DFT results

| Compound | Symmetry | System | Functional | Remark | Result |
|---|---|---|---|---|---|
| OsHCl₆ | C2/m, monoclinic | - | HSE06+D3 | - | mean distance from Cl to its nearest neighbour 2.029 Å |
| ZrSHCl | R3m, rhombohedral | - | r2SCAN+D3(BJ) | - | hole mass (harmonic mean over directions) 0.880 m_e |
| NbWMoSe6 | Cm | sheet, 2 layers | r2SCAN+D3(BJ)-ATM | - | theoretical band gap 0.00 eV |
| La₂OSe₂ | Cmc2₁, orthorhombic | - | SevenNet-l3i5 (machine-learned potential) | doubtful: it relaxed to a cell whose proportions differ from the given one's by over 8% | lowest optical phonon at the zone centre (negative if imaginary) 58.76 cm⁻¹ |
| Ca₂AuGe₂ | C2/m, monoclinic | - | PET-MAD-S 1.6 (machine-learned potential) | - | bulk modulus 56 GPa |
| TaSn3S4Se4 | Pm | sheet, 2 layers | HISS | doubtful | density of states within about 0.2 eV of the Fermi level 0.177 states/eV per atom |
| Ti₂MnPt₂PdAl₂ | P4̄m2, tetragonal | neutral aluminum antisite on the titanium site (Al_Ti), 32-atom cell | BEEF-vdW | - | density of states within about 0.4 eV of the Fermi level 0.527 states/eV per atom |
| Y₄P₂TeSe | C2/m, monoclinic | - | PET-MAD-S 1.6 (machine-learned potential) | - | volume 25.1 Å³ per atom |
| Sn2Pt3S2Se8 | P3m1 | Te substituting for S (next to 3 Pt), 1 in 6 | rVV10 | - | substitution energy 0.11 eV |
| Sn₃Si₅ | Pm, monoclinic | neutral silicon vacancy (V_Si) (site 2 of 5), 32-atom cell, Sn-rich | HSE06 hybrid DFT | doubtful: it includes the strain energy of another functional's geometry | defect formation energy 2.46 eV |
| hexagonal gallium(II) telluride | - | tin atom occupying a tellurium lattice site (Sn_Te), 1 in 16 | rVV10 | - | substitution energy 1.58 eV |
| Nb3Pd | Cmmm | (010) surface, 6.6 Å film | HSE12s | - | theoretical band gap 0.00 eV |